crystal; space group; case; theory; remark; magnetic moment [μB/atom]; observed
monoclinic CdMnS2; Cm; [010] axis strained uniaxially by -2.4%; DFT (PBEsol); -; 0.00; -
trigonal SrMgCoF6; P-31c; -; r2SCAN meta-GGA; -; 0.33; -
trigonal CoZnO2; P3m1; ordered P3m1 structure with 50% unlike-atom pairs; DFT (PBEsol); doubtful; 0.75; -
trigonal CoPt3Ni2Si3; P3m1; -; DFT (PBE); -; 0.22; -
La2FeAlO6; Fm-3m; at 6 GPa; LAK; doubtful: the run may have ended in a false, metastable or unconverged electronic or spin state; 0.24; -
La2Ru3Fe3Si4; P2/m; -1% uniaxial strain along [010]; r2SCAN meta-GGA; -; 0.43; -
rhombohedral Li3Os3PdO8; R-3m; -; SCAN; -; 0.20; -
rhombohedral Co2PdNi2; R-3m; pressure: 5 GPa; DFT (PBEsol); -; 1.03; -
orthorhombic Ba2Cr2O5; Pbam; -; PBE+U; -; 0.00; -
rhombohedral Co2NiCu2; R3m; (0001)-plane biaxial strain: -0.5%; DFT (PBEsol); -; 0.71; -
tetragonal HfRuCrN3; I4mm; -; DFT (PBEsol); -; 0.40; -
orthorhombic Mg3Cu2O5; Immm; -; PBE+D3; -; 0.20; -
trigonal CoAg2Cu5; P3m1; [1-100] axis strained uniaxially by -0.75%; WC; -; 0.20; -
tetragonal CaMnSO2; P4/mmm; -; DFT (PBE); -; 0.00; -
orthorhombic FeTe; Cmme; -; HSE03; -; 0.00; -
CrOCl; -; two-dimensional (2D) nanosheet; revPBE; -; 1.00; -
MnFePtNi; P4mm; -; DFT (PBEsol); -; 1.82; -
rhombohedral LaNdH6; R-3m; [11-20] axis strained uniaxially by -3%; DFT-LDA; -; 0.39; -
Ca3NiTiO6; R-3c; -; PBE+U; -; 0.18; -
spinel CoCr2O4; -; -; optB88-vdW; -; 0.43; saturation moment per atom 0.0257 μB (spinel, 4 K)
CoAl; R-3m; +0.75% uniaxial strain along [11-20]; DFT (PBEsol); -; 0.31; -
NiO; R-3m; -; optB88-vdW+U; -; 0.00; -
Fe3Co3Mg2C2; P4mm; -; BLYP; -; 0.51; -
tetragonal VTaO4; I41md; -; HSE06 hybrid DFT; -; 0.33; -
Ba2La2MnO6; I4/mmm; -1% uniaxial strain along [110]; DFT (PBEsol); -; 0.36; -
VNiSi; F-43m; on the lattice of TaNiSi; DFT (PBE); -; 0.33; -
Mn2HgSi; P4/mmm; -; DFT (PBE); -; 1.19; -
gamma-Ni2SiO4; -; opposite spins on successive (001) layers; PBEsol+U; -; 0.00; -
monoclinic FePS3; C2/m; (001)-plane biaxial strain: -2.4%; rev-vdW-DF2; not the ground state; 0.00; -
monoclinic Mn2TiMoO7; Cm; lattice parameters set to Mn2GeMoO7 values; DFT (PBEsol); -; 0.91; -
tetragonal Fe; I4/mmm; +1.6% uniaxial deformation along [100], cell otherwise fixed; DFT-LDA; -; 0.00; Fe (bct, I4/mmm): saturation moment per atom 2.2 μB (40 K, 0.8 nm film on MgO(001), Au capped, polarised neutron reflection)
tetragonal Bi2Mn2O3Se2; I4/mmm; -; HSE06 hybrid DFT; not the ground state; 1.11; -